TiBeGa (P63/mmc), (0001) surface
functional: r²SCAN
surface energy: 2.05 J/m2

Ni3ZnC (Pm-3m), (100) surface, slab: large
functional: r²SCAN
adsorption energy of F by r2SCAN: -0.89 eV

manganese indium iodide (MnIn2I4) (I-42m)
functional: r2SCAN+U+rVV10
net moment: 0.00 μB/atom

copper scandium titanium sulfide (CuScTi2S6) (Cm), no spin
functional: r²SCAN
density: 3.38 g/cm³
cohesive energy: 4.98 eV/atom